Computed values

amorphous oxide with a metal composition of In:Ga:Zn = 3:2:1, O atom (bonded to 3 In and 1 Zn; 2.85 Å from the defect) at an O vacancy holding one H (charge +1; as H on metal; the missing O was bonded to 2 In, 1 Ga and 1 Zn; nearest metals In at 2.0 Å, In at 2.1 Å, Ga at 2.7 Å, Zn at 2.9 Å and Zn at 3.0 Å); HSE06 on r²SCAN geometries (remark: such values missed their lab check; a learned potential made the glass); electric quadrupole coupling constant C_Q of the O-17 nucleus -3.06 MHz
amorphous oxide with a metal composition of In:Ga:Zn = 1:4:1, O atom (bonded to 3 Ga; 2.75 Å from the defect) at an O vacancy holding one H (charge -1; as H on metal; the missing O was bonded to 1 In and 2 Ga; nearest metals In at 1.8 Å, Ga at 1.8 Å, Ga at 2.4 Å, Ga at 3.2 Å and Ga at 3.3 Å); DFT (r2SCAN) (remark: such values missed their lab check; a learned potential made the glass; metals trap two of the electrons, and in HSE06 such forms are almost never as stable as charge +1); electric quadrupole coupling constant C_Q of the O-17 nucleus 5.06 MHz; electric-field-gradient (EFG) asymmetry η 0.46
amorphous In-Zn oxide (In:Zn = 1:5), O atom (of a hydroxyl; neighbours Zn at 2.03 Å (which has 4 O), Zn at 2.04 Å (4 O), In at 2.42 Å (6 O); H at 1.001 Å; 1.0 Å from the defect) at interstitial H (charge -1; as a hydroxyl; nearest metals Zn at 2.4 Å, Zn at 2.4 Å, In at 2.6 Å, Zn at 2.7 Å and In at 2.9 Å); HSE06 on r²SCAN geometries (remark: such values missed their lab check; a learned potential made the glass; it may ionize in a larger cell; metals trap two of the electrons, and in HSE06 such forms are almost never as stable as charge +1); electric quadrupole coupling constant C_Q of the O-17 nucleus -3.57 MHz; electric-field-gradient (EFG) asymmetry η 0.41
amorphous oxide with a metal composition of In:Ga:Zn = 2:3:1, O atom (bonded to 4 In; 3.87 Å from the defect) at an O vacancy (charge 0; the missing O was bonded to 2 In, 1 Ga and 1 Zn; nearest metals Zn at 1.4 Å, In at 1.8 Å, In at 2.3 Å, Ga at 2.7 Å and Ga at 3.8 Å); HSE06 on r²SCAN geometries (remark: such values missed their lab check; a learned potential made the glass; the sign means little, as η is near 1); electric quadrupole coupling constant C_Q of the O-17 nucleus 2.89 MHz
amorphous oxide with a metal composition of In:Ga:Zn = 5:1:6, O atom (bonded to 1 Ga and 3 Zn at 1.86 to 2.11 Å), non-defective cell, melt-quench realization 7; LAK on r²SCAN geometries (remark: such values missed their lab check; a learned potential made the glass); electric quadrupole coupling constant C_Q of the O-17 nucleus -2.39 MHz
amorphous oxide with a metal composition of In:Ga:Zn = 2:1:3, O atom (bonded to 2 In and 2 Zn at 1.97 to 2.29 Å), non-defective cell, melt-quench realization 4; r²SCAN with semicore states (remark: such values missed their lab check; a learned potential made the glass); electric quadrupole coupling constant C_Q of the O-17 nucleus 3.09 MHz
amorphous ternary oxide containing indium and zinc in a mole ratio of 2 to 1, O atom (bonded to 2 In and 2 Zn; 3.43 Å from the defect) at interstitial H (charge -1; as a hydroxyl; nearest metals Zn at 2.4 Å, Zn at 2.5 Å, Zn at 2.5 Å, Zn at 2.6 Å and In at 3.0 Å); LAK on r²SCAN geometries (remark: such values missed their lab check; a learned potential made the glass; it may ionize in a larger cell; metals trap two of the electrons, and in HSE06 such forms are almost never as stable as charge +1); electric quadrupole coupling constant C_Q of the O-17 nucleus 1.26 MHz
amorphous Ga-Zn oxide (Ga:Zn = 1:2), O atom (bonded to 2 Ga and 2 Zn; 3.07 Å from the defect) at interstitial H (charge +1; as a hydroxyl; nearest metals Zn at 2.4 Å, Ga at 2.4 Å, Zn at 2.5 Å, Zn at 2.7 Å and Ga at 2.9 Å); HSE06 on r²SCAN geometries (remark: such values missed their lab check; a learned potential made the glass); electric quadrupole coupling constant C_Q of the O-17 nucleus 3.03 MHz
amorphous In2O3, O atom (bonded to 3 In; 3.75 Å from the defect) at interstitial H (charge -1; as a hydroxyl; nearest metals In at 2.5 Å, In at 2.6 Å, In at 2.6 Å, In at 2.7 Å and In at 3.0 Å); DFT (r2SCAN) (remark: such values missed their lab check; a learned potential made the glass; it may ionize in a larger cell; metals trap two of the electrons, and in HSE06 such forms are almost never as stable as charge +1; includes a lasting rearrangement of the glass); electric quadrupole coupling constant C_Q of the O-17 nucleus 5.34 MHz; electric-field-gradient (EFG) asymmetry η 0.60
amorphous oxide with a metal composition of In:Ga:Zn = 1:3:6, O atom (bonded to 1 In, 2 Ga and 1 Zn; 3.63 Å from the defect) at interstitial H (charge -1; as H on metal; nearest metals Zn at 1.7 Å, Zn at 1.7 Å, Ga at 2.9 Å, Zn at 3.1 Å and Ga at 3.4 Å); DFT (r2SCAN) (remark: such values missed their lab check; a learned potential made the glass; usually not the lowest form at this charge); electric quadrupole coupling constant C_Q of the O-17 nucleus -2.11 MHz; electric-field-gradient (EFG) asymmetry η 0.71
amorphous oxide with a metal composition of In:Ga:Zn = 3:1:1, O atom (bonded to 3 In and 1 Zn; 2.37 Å from the defect) at an O vacancy with one H 3.4 Å away (charge -1; as H on metal; the missing O was bonded to 2 In, 1 Ga and 1 Zn; the metals nearest to the vacant site are In at 1.9 Å, In at 1.9 Å, In at 2.5 Å, Zn at 2.5 Å and Ga at 3.3 Å); HSE06 on r²SCAN geometries (remark: such values missed their lab check; a learned potential made the glass; metals trap two of the electrons, and in HSE06 such forms are almost never as stable as charge +1); electric quadrupole coupling constant C_Q of the O-17 nucleus 2.49 MHz
amorphous ternary oxide containing indium and zinc in a mole ratio of 1 to 3, O atom (bonded to 3 In and 1 Zn; to 2 In and 2 Zn without the defect; 3.19 Å from the defect) at an O vacancy holding one H (charge -1; as H on metal; the missing O was bonded to 3 In and 1 Zn; nearest metals In at 1.6 Å, In at 2.0 Å, Zn at 2.3 Å, In at 2.7 Å and In at 3.6 Å); LAK on r²SCAN geometries (remark: such values missed their lab check; a learned potential made the glass; it may ionize in a larger cell; metals trap two of the electrons, and in HSE06 such forms are almost never as stable as charge +1); electric quadrupole coupling constant C_Q of the O-17 nucleus 2.16 MHz
amorphous ternary oxide containing gallium and zinc in a mole ratio of 2 to 1, O atom (bonded to 2 Ga and 1 Zn at 1.80 to 2.00 Å), non-defective cell, melt-quench realization 3; r²SCAN with semicore states (remark: such values missed their lab check; a learned potential made the glass); electric quadrupole coupling constant C_Q of the O-17 nucleus 5.97 MHz
amorphous ternary oxide containing indium and gallium in a mole ratio of 1 to 5, O atom (bonded to 2 Ga at 1.78 Å), non-defective cell, melt-quench realization 6; LAK on r²SCAN geometries (remark: such values missed their lab check; a learned potential made the glass); electric quadrupole coupling constant C_Q of the O-17 nucleus -5.35 MHz
amorphous ternary oxide containing indium and gallium in a mole ratio of 2 to 1, O atom (bonded to 2 In and 1 Ga; 2.89 Å from the defect) at an O vacancy holding two H (charge 0; as two H on metals; the missing O was bonded to 4 In; nearest metals In at 2.2 Å, In at 2.2 Å, In at 2.3 Å, In at 2.4 Å and Ga at 3.7 Å); DFT (r2SCAN) (remark: such values missed their lab check; a learned potential made the glass); electric quadrupole coupling constant C_Q of the O-17 nucleus 5.08 MHz; electric-field-gradient (EFG) asymmetry η 0.28
amorphous In-Ga oxide (In:Ga = 1:2), O atom (bonded to 3 In and 1 Ga; 3.70 Å from the defect) at interstitial H (charge -1; as H on metal; nearest metals Ga at 1.7 Å, In at 1.9 Å, Ga at 3.1 Å, Ga at 3.2 Å and In at 3.2 Å); HSE06 on r²SCAN geometries (remark: such values missed their lab check; a learned potential made the glass; usually not the lowest form at this charge; includes a lasting rearrangement of the glass); electric quadrupole coupling constant C_Q of the O-17 nucleus 2.03 MHz